cesium zinc chloride (Cs3ZnCl5) [#140], electron carriers; r2SCAN + SOC; 300 K Seebeck coefficient when doped to 1e+18 carriers per cubic centimeter: -393 uV/K; 300 K Seebeck coefficient when doped to 1e+19 carriers per cubic centimeter: -204 uV/K; 300 K Seebeck coefficient when doped to 1e+20 carriers per cubic centimeter: -64 uV/K
CsPO2S [#2], 300 K; r2SCAN+rVV10; median free path of the heat carriers: 9.4 nm; κ-weighted median phonon speed: 1.5 km/s; thermal-conductivity-weighted median phonon lifetime: 5.6 ps